## wurtzite ZnO with Ca on 8.33% of the cation sites, (0001) film at +2% biaxial strain, one quasi-random Zn44Ca4O48 cell
DFT (PBEsol) results
remark: not checked against measurements
thickness-mode electromechanical coupling coefficient kt²: 16.7 %

## wurtzite-type AlN with scandium substituted on 27.1% of the cation sites, (0001) film, 0% epitaxial strain, one Al₃₅Sc₁₃N₄₈ SQS supercell
DFT (r2SCAN) results
remark: the same calculation in r2SCAN+rVV10 missed its lab check
thickness-mode electromechanical coupling coefficient kt²: 15.2 %

## wurtzite-type AlN with lanthanum substituted on 33.3% of the cation sites, (0001) film, 0% epitaxial strain, one Al₃₂La₁₆N₄₈ SQS supercell
r2SCAN+rVV10 results
remark: this method missed its lab check
thickness-mode electromechanical coupling coefficient kt²: 3.4 %

## wurtzite Al0.75Sc0.25N with Zn on 4.17% of the cation sites and O on 4.17% of the anion sites, stress-free, one quasi-random Al34Sc12Zn2N46O2 cell
DFT (LDA) results
remark: the same calculation in r2SCAN+rVV10 missed its lab check
thickness-mode electromechanical coupling coefficient kt²: 19.3 %

## wurtzite AlN with 25% Ca and 25% Hf on the cation sublattice, zero pressure, one Al₂₄Ca₁₂Hf₁₂N₄₈ SQS
r2SCAN+rVV10 results
remark: this method missed its lab check
thickness-mode electromechanical coupling coefficient kt²: 26.3 %

## wurtzite GaN with 8.33% Li and 8.33% Ta on the cation sublattice, zero pressure, one Ga₄₀Li₄Ta₄N₄₈ SQS
r2SCAN+rVV10 results
remark: not checked against measurements
thickness-mode electromechanical coupling coefficient kt²: 1.9 %

## wurtzite GaN with 16.7% Zn and 16.7% Hf on the cation sublattice, (0001) film, -2% epitaxial strain, one Ga₃₂Zn₈Hf₈N₄₈ SQS supercell
DFT (LDA) results
remark: not checked against measurements
thickness-mode electromechanical coupling coefficient kt²: 2.8 %

## wurtzite-type Ga₀.₇₅Sc₀.₂₅N with indium substituted on 16.7% of the cation sites, zero pressure, one Ga₂₈Sc₁₂In₈N₄₈ SQS
DFT (r2SCAN) results
remark: not checked against measurements
thickness-mode electromechanical coupling coefficient kt²: 6.6 %

## wurtzite AlN with Be on 4.17% of the cation sites and Si on 4.17% of the cation sites, stress-free, one quasi-random Al44Be2Si2N48 cell
DFT (LDA) results
remark: the same calculation in r2SCAN+rVV10 missed its lab check
thickness-mode electromechanical coupling coefficient kt²: 7.5 %

## wurtzite Al0.67Sc0.33N with Zn on 4.17% of the cation sites and Hf on 4.17% of the cation sites, stress-free, one quasi-random Al28Sc16Hf2Zn2N48 cell
DFT (LDA) results
remark: the same calculation in r2SCAN+rVV10 missed its lab check
thickness-mode electromechanical coupling coefficient kt²: 31.5 %

## wurtzite AlN with Er on 4.17% of the cation sites, stress-free, one quasi-random Al46Er2N48 cell
DFT (r2SCAN) results
remark: the same calculation in r2SCAN+rVV10 missed its lab check
thickness-mode electromechanical coupling coefficient kt²: 7.2 %

## wurtzite GaN in which Be replaces 8.33% of the cations and O replaces 8.33% of the anions, zero pressure, one Ga₄₄Be₄N₄₄O₄ SQS
DFT (LDA) results
remark: not checked against measurements
thickness-mode electromechanical coupling coefficient kt²: 1.7 %

## wurtzite-type GaN with ytterbium substituted on 16.7% of the cation sites, zero pressure, one Ga₄₀Yb₈N₄₈ SQS
DFT (LDA) results
remark: not checked against measurements
thickness-mode electromechanical coupling coefficient kt²: 5.4 %

## wurtzite GaN with 33.3% Ca and 16.7% Nb on the cation sublattice, zero pressure, one Ga₂₄Ca₁₆Nb₈N₄₈ SQS
hybrid DFT (HSE06) results
remark: not checked against measurements; functionals disagree widely
thickness-mode electromechanical coupling coefficient kt²: 0.1 %

## wurtzite Al₀.₈₃Sc₀.₁₇N doped with O (12.5% of anion sites), charge-compensated by cation vacancies (4.17% of cation sites), zero pressure, one Al₃₈Sc₈N₄₂O₆ SQS
r2SCAN+rVV10 results
remark: this method missed its lab check
thickness-mode electromechanical coupling coefficient kt²: 15.1 %

## wurtzite-type Zn₀.₆₇Mg₀.₃₃O with beryllium substituted on 8.33% of the cation sites, zero pressure, one Zn₂₈Mg₁₆Be₄O₄₈ SQS
DFT (r2SCAN) results
remark: not checked against measurements
thickness-mode electromechanical coupling coefficient kt²: 11.7 %